First-principles data

DD-PBE0 on HSE06 geometries gives a ruthenium interstitial in 4H-SiC (P6₃mc) (spin-1/2 defect in the -1 charge state, near-C1 symmetry, 4H host) a net spin on all the C atoms of 0.48 electrons, a net spin on all the Ru atoms of 0.33 electrons and a net spin on all the Si atoms of 0.19 electrons. r²SCAN on HSE06 geometries gives a complex of a fluorine atom occupying an oxygen lattice site and a nitrogen atom occupying an oxygen lattice site in θ-Al₂O₃ (charge -1, spin 1/2, on the O site with 3 Al at a mean 1.83 Å and the O site with 4 Al at a mean 1.93 Å, about C1 symmetry, nucleus: O with 3 Al at 1.78 to 1.88 Å, 3.4 Å from the atom with the most spin) (remark: this charge is never the stable one) a quadrupole coupling eQVzz/h of ¹⁷O of 3.02 MHz and a net spin on the atom (in its Voronoi cell) of 0.061 electrons. PBEsol on HSE06 geometries predicts that a complex of an arsenic atom occupying a nitrogen lattice site and a manganese atom occupying a gallium lattice site in wurtzite GaN (charge +1, spin 3/2, about Cs symmetry, nucleus: Mn with 3 N at 1.89 to 1.90 Å and 1 As at 2.28 Å, part of the defect and with the most spin) (remark: transition-metal guests' couplings missed their lab check; the orbital term is left out, and may be large) has an isotropic ⁵⁵Mn hyperfine coupling a of -71.2 MHz and an axial ⁵⁵Mn hyperfine coupling b (A∥ = a + 2b) of -7.56 MHz. r²SCAN+rVV10//rev-vdW-DF2 predicts that Zn(C₂H₅)₂ adsorbed on the W (110) facet (remark: the same calculation in rev-vdW-DF2 missed its lab check; some starts fell apart, so it may be short-lived) has an adsorption energy (negative if bound) of -2.24 eV and a formation energy (against Zn(s), CH4(g) and H2(g)) of 1.98 eV. HSE06 on r²SCAN geometries gives a Ga atom (bonded to 4 O; 3.68 Å from the defect) at an O vacancy holding two H (charge 0; as two H on metals; the missing O was bonded to 3 Ga; nearest metals Ga at 1.9 Å, Ga at 2.1 Å, Ga at 2.6 Å, Ga at 3.0 Å and Ga at 3.4 Å) in amorphous Ga-Zn oxide (Ga:Zn = 5:1) (remark: such values missed their lab check; a learned potential made the glass) a quadrupole coupling C_Q of ⁷¹Ga of -19.0 MHz. HISS predicts that oxygen interstitial near the heterointerface of an amorphous Al₂O₃ film on amorphous InGa₃Zn₂O₈ (inside the amorphous Al₂O₃ film, 2.4 Å off interface 1, 0 state bonded to 3 aluminum and 1 oxygen, -2 state bonded to 4 aluminum) (remark: one site in one model; a metastable level in HSE06; the same calculation in HSE06 missed its lab check) has a transition level above valence band of amorphous InGa3Zn2O8 (0/-1) of 3.29 eV and a transition level above valence band of amorphous InGa3Zn2O8 (-1/-2) of 2.62 eV. PBEsol predicts that the band of the scissor of CH2 bonded to C and Zn (one mode per cell) at the reacting site after the step ZnEt2 → ZnEt* + Et* on Ir(111) (clean) (A_cell = 1.0 nm²) (remark: not checked against measurements; the product may have lower forms) has an infrared intensity (per cell, field normal to the surface) of 0.4 km/mol. r²SCAN+rVV10 gives the band of the symmetric C-H stretch of CH2 bonded to C and Rh (mixed with the antisymmetric C-H stretch of CH3 bonded to C; symmetric C-H stretch of CH3 bonded to C; one mode per cell) at the reacting site after the step ZnEt2 → ZnEt* + Et* on Rh(111) (clean) (A_cell = 1.0 nm²) (remark: such values missed their lab check in r2SCAN+rVV10; the product may have lower forms) a harmonic wavenumber of 2980 cm-1, an anharmonic wavenumber (Morse estimate) of 2843 cm-1 and a harmonic wavenumber with D in place of H of 2164 cm-1. r²SCAN-D4/SMD//B3LYP-D4 with no outer waters gives the aqueous conversion of [Cd(C3H4N2)2(H2O)4]²⁺ (octahedral, singlet, ligand bound by 2 ring N, protonated at ring N ×2) to [Cd(C3H4N2)2(H2O)3]²⁺ (trigonal bipyramidal, singlet, ligand bound by 2 ring N, protonated at ring N ×2) (balanced by liquid water; ligand, in any protonation state: imidazole) (remark: not checked against measurements) a standard Gibbs energy change at 25 °C of 8.0 kJ/mol. HSE06 gives an O atom (bonded to 1 Al at 1.81 Å and 2 Ga at 1.89 to 1.95 Å; 0.5 Å into the amorphous Al2O3 from the interface) in a stack of Al₂O₃/Ga-terminated GaSb(001) (remark: one small model of the interface) an intrinsic-atomic-orbital (IAO) charge of O (ground state) of -0.79 e. HSE06 on r²SCAN geometries predicts that a Zn atom (bonded to 4 O at 1.90 to 2.05 Å) in amorphous multicomponent oxide with In, Ga and Zn cations in a mole ratio of 1:1:4 (undefected host, quenched structure no. 6) (remark: such values missed their lab check; a learned potential made the glass) has a quadrupole coupling C_Q of ⁶⁷Zn of -25.2 MHz. ωB97M-V//ωB97X-D3(BJ) gives the gas-phase abstraction reaction Ru(C4H6)(PhEt) + F → Ru(cyclo[C(CHCH₃)CHCHCHCHCH])(CH₂CHCHCH₂) + HF (PhEt: ethylbenzene) a Eckart tunneling factor at the highest transition state (100 °C) of 1, a Eckart tunneling factor at the highest transition state (200 °C) of 1, a Eckart tunneling factor at the highest transition state (300 °C) of 1 and a Eckart tunneling factor at the highest transition state (400 °C) of 1. r²SCAN+rVV10 gives (Y, W)-codoped t-Hf₀.₅Zr₀.₅O₂ (P42/nmc) with dopants on 6.25% and 3.12% of cation sites, respectively (no applied stress, one SQS realization with cell contents Zr₁₅Hf₁₄Y₂WO₆₄) (remark: this method missed its lab check) a mean static permittivity (at fixed strain) of 44.8, a lowest principal static permittivity (at fixed strain) of 21.2, a middle principal static permittivity (at fixed strain) of 47.4 and a highest principal static permittivity (at fixed strain) of 65.7. transition-state theory on HSE06-D3(BJ)//r²SCAN+rVV10 with a ωB97M-V cluster correction predicts that the etch step (*GeH)(*Si)2Si(OH) + H2O(g) → (*GeH)(*Si)Si(OH)2 + *SiH (H2O breaking the Si-Si back bond) on Si0.5Ge0.5(100)-(2×1), with one H on each dimer atom (at the Si that starts bonded to O at 1.66, Si at 2.35, Si at 2.36 and Ge at 2.47 Å, whose 2.36 Å bond breaks, 1.22 nm² cell) (remark: r2SCAN+rVV10 missed its lab check on barriers; one random arrangement of the alloy) has a log10 of the rate of crossing the barrier in s⁻¹ (from the gas at 1 Torr, per free site, 25 °C) of -17.6, a log10 of the rate of crossing the barrier in s⁻¹ (from the gas at 1 Torr, per free site, 250 °C) of -9.3, a log10 of the rate of crossing the barrier in s⁻¹ (from the gas at 1 Torr, per free site, 600 °C) of -4.7, a log10 of the rate constant of crossing the barrier in s⁻¹ (from the adsorbed state, 25 °C) of -14.7, a log10 of the rate constant of crossing the barrier in s⁻¹ (from the adsorbed state, 250 °C) of -3.6 and a log10 of the rate constant of crossing the barrier in s⁻¹ (from the adsorbed state, 600 °C) of 2.2. HSE06-D3(BJ) on r²SCAN+rVV10 geometries gives a parallel bilayer of CdI2-type ZnCl2 on HfS2 in AbC CaB stacking (bottom-up stacking notation, uppercase anions, strained into a commensurate 1×1 cell) (remark: not checked against measurements; sensitive to the layer spacing, which this method didn't relax) an energy relative to AbC AbC stacking of 77.28 meV per unit cell. optB88-vdW//rev-vdW-DF2 predicts that scission of surface-bound Ru(CH₂CHCHCH₂)(CO)₃ into surface-bound Ru(CO)₃ and CH₂CHCHCH₂ on Ru(0001) predosed with H to 10.1 atoms/nm² (lateral cell area: 1.59 nm²) (remark: the same calculation in rev-vdW-DF2 missed its lab check on clean surfaces' barriers; a ligand is bound by another atom than usual; the barrier may be too high, as the path starts above the reactants' lowest state; the search may have missed a lower arrangement of the layer; no saddle was found on the path) has an energy of the proposed path's top above the adsorbed reactant of 0.76 eV. r²SCAN+rVV10 with HSE06 band edges predicts that vanadium (V, which isn't a vacancy) on In's site in zinc-blende InSb (F-43m) (remark: a further charge may be stable; this method missed its lab check) has an only stable charge of 0.00 e. PBEsol ΔSCF on r²SCAN+rVV10 geometries predicts that an O atom (bonded to H and C, and to Ga of the surface) of intact adsorbed MeOH on bare (110) face of In₀.₅Ga₀.₅As (surface coverage 0.69 nm⁻²) (remark: its lab check passed, but had no case like this; the alloy is an ordered stand-in) has a core-level O 1s binding energy (from the vacuum level of the adsorbate-free surface, calibrated to one measured line) of 538.30 eV. rev-vdW-DF2//r²SCAN+rVV10 predicts that the ligand transfer F* + Sn(CH3)4 → CH3* + SnF(CH3)3, which hands CH3 to a top Li atom (originally bonded to 5 F) on LiF(100) (1.18 nm² cell) (remark: not checked against measurements) has an adsorption energy before reaction (negative if bound) of -0.28 eV, a reaction energy (from the separated reactants to the separated products) of 2.46 eV, a reaction energy (from the separated reactants to the adsorbed products, before desorption) of 2.07 eV and a desorption energy of the gaseous product of 0.39 eV. r²SCAN+rVV10 gives polar orthorhombic (Pca21) HfO2 with Ba on 3.12% of the cation sites and Ta on 6.25% of the cation sites (stress-free, one quasi-random Hf29Ta2BaO64 cell) an effective coordination number of O of 3.3 and a mean bond length of O of 2.125 Å. RPBE//r²SCAN+rVV10 predicts that the reaction SiH2Cl* → SiH2* + Cl* (decomposition of an adsorbed fragment; the group's Cl moves to a surface Si atom that is three or more bonds from its site, and its Si atom bonds to a surface Si atom that is two bonds from its site) at the two atoms of one dimer (Si-SiH2Cl and Si-Cl) on otherwise clean Si(001)-2×1, strained by −3.0% in its plane (2.22 nm² cell) (remark: r2SCAN+rVV10 missed its lab check on barriers; a state with two lone dangling bonds may have a lower, spin-polarized form; the reference surface relaxed to a lower form) has an activation barrier of 0.60 eV and a reverse barrier of 0.73 eV. ωB97X-D3(BJ) predicts that the gas-phase reaction Al(C₂H₅)₃ + HBr → Al(C₂H₅)₂Br + C₂H₆ has an activation entropy at 298 K and 1 bar (from separated reactants, singlet path) of -147.1 J/(mol K) and a zero-point contribution to the activation enthalpy (from separated reactants, singlet path) of 4.0 kJ/mol. r2SCAN gives an O atom (bonded to 1 In and 2 Ga; 3.56 Å from the defect) (the lower in coupling of 2 such) at an O vacancy holding two H (charge +2; as one H on metal and a hydroxyl; the missing O was bonded to 1 In, 1 Ga and 1 Zn; nearest metals Zn at 1.9 Å, Ga at 2.1 Å, In at 2.9 Å, Ga at 3.3 Å and Ga at 3.3 Å) in amorphous multicomponent oxide with In, Ga and Zn cations in a mole ratio of 1:2:1 (remark: such values missed their lab check; a learned potential made the glass; the sign means little, as η is near 1) a quadrupole coupling C_Q of ¹⁷O of 3.74 MHz and a field-gradient asymmetry η of 0.98. ωB97M-V/SMD//B3LYP-D4 gives the second transition state in the aqueous cleavage of the Ge-O bond of Ge(GeH3)2(OH)-OGeH3 (a cluster model of germanium's native oxide) by H2O2 (keeping its O-O bond) (3 further explicit waters, etchant at 1 mol/L, associative path; at this point: H transfer) a Ge-O Wiberg bond order (bond to the leaving group) of 0.56, an intrinsic atomic orbital charge on the central Ge of 0.89 e and an intrinsic atomic orbital charge on the leaving O of -0.94 e. PBEsol gives an isolated Al adatom on Pt(111) under 3% biaxial compressive strain (remark: not checked against measurements; probably depends on the cell's size) a hopping diffusion barrier in the easiest direction of 0.199 eV. PBE0-D3(BJ)//ωB97X-D3(BJ) predicts that the gas-phase abstraction Ru(PhEt)(chd) + F → Ru(cyclo[CH2CHCHCHCHCH])(PhEt) + HF (PhEt: ethylbenzene, chd: 1,3-cyclohexadiene) (remark: the same calculation in ωB97M-V missed its lab check on transition metals' reaction enthalpies) has a reaction enthalpy at 298 K of -200.5 kJ/mol. r²SCAN+rVV10 gives tetragonal SrTiO₃(001) (SrO termination), clean at the outset, after O→Br exchange of 2.5 O per nm² with 2 Br per O removed (A = 1.21 nm² per surface cell) (remark: a rebuilt layer, which a real surface needn't reach) a mean Bader charge before the modification (surface Ti bonded to 1 Br of the added atoms) of 2.32 e, a mean Bader charge after the modification (surface Ti bonded to 1 Br of the added atoms) of 2.27 e, a mean length of the intact back bonds to O before the modification (surface Ti bonded to 1 Br of the added atoms) of 1.957 Å and a mean length of the intact back bonds to O after the modification (surface Ti bonded to 1 Br of the added atoms) of 1.911 Å. LAK ΔSCF on r²SCAN geometries gives an O atom (bonded to 3 Hf at 2.04 to 2.28 Å; 3.4 Å from the defect's centre; 5.2 Å into the amorphous HfO2 from the electrode's outer plane) at N on O's site (2.4 Å into the amorphous HfO2 from the electrode's outer plane) in a stack of amorphous HfO₂ capacitor with TiN(001) electrodes (remark: atoms' shifts narrowly missed their lab check; one small model of the interface; the stack has a lower, rebuilt form; includes a wider rearrangement of the stack; the oxide's binding energies are probably too high) a core-level O 1s binding energy (from the Fermi level, calibrated to one measured line) of 531.32 eV. r2SCAN gives an In atom (bonded to 5 O and 1 H; to 6 O without the defect; 2.08 Å from the defect) at an O vacancy holding one H (charge +1; as H on metal; the missing O was bonded to 4 In; nearest metals In at 2.1 Å, In at 2.2 Å, In at 2.3 Å, In at 2.8 Å and In at 3.8 Å) in amorphous multicomponent oxide with In, Ga and Zn cations in a mole ratio of 4:1:1 (remark: not checked against measurements; a learned potential made the glass; without the cell's charged background, about 0.2 eV higher per unit of positive charge; with the core hole its sign may differ) an initial-state In 1s binding-energy shift (relative to its element's mean in the defect-free film) of 0.30 eV and an initial-state In 1s binding-energy shift (relative to the same atom without the defect) of 0.44 eV. r²SCAN+rVV10 predicts that the reaction OH* + EtOH → OEt* + H2O (surface group's replacement) on hydroxylated wurtzite ZnO(0001) (5.6 bridging OH nm⁻²) (lateral cell area of 1.08 nm²) (remark: not checked against measurements; a barrierless path may exist; a higher saddle may lie on the way; a lower path may exist; the polar slab has an unscreened field; the product isn't quite the equation's; the saddle covers only a later part of the step; the saddle covers only part of the step) has a reverse barrier (from the adsorbed products) of 0.02 eV. r2SCAN predicts that a freestanding [2-1-10]-oriented nanowire, 1.21 nm in diameter, of MoP (P-6m2) (26 atoms per unit cell, composition Mo₁₃P₁₃) (remark: magnetic here, unlike the bulk, perhaps spuriously; functionals differ widely on its moments; another spin state competes; another spin state is nearly tied, and may conduct very differently) has a largest atomic magnetic moment of 1.02 μB, a lowest atomic magnetic moment (negative if opposed to the largest) of -0.04 μB and a net sum of the atomic magnetic moments (per 26-atom cell) of 4.71 μB. r2SCAN gives the recoil ejection of HfBr from the surface of amorphous HfO2 with 6.7 OH per nm², then modified (OH replaced by Br: 1.7 per nm²) (kick along the outward normal to the group HfBr as a whole, which has 5 Hf-O bonds to the surface and whose Hf lies 2.58 Å below the highest atom, 1.19 nm² cell at 0 K) (remark: a learned potential made the glass) a mean length of its Hf-O bonds to the surface (before the kick) of 2.14 Å, a Hf-Br bond length within the group (before the kick) of 2.61 Å, a total Bader charge of the group (before the kick) of 1.88 e, a Bader charge of the kicked Hf (before the kick) of 2.56 e and a mean Bader charge of the O bonded to it (before the kick) of -1.32 e.